| formula | space group | method | result |
|---|---|---|---|
| Y3Al | Pm-3m | DFT-PBE | formation energy -0.19 eV per atom |
| Bi2ClRhS4 | C2/m | r2SCAN+rVV10 | magnetic moment 0.00 μB per atom |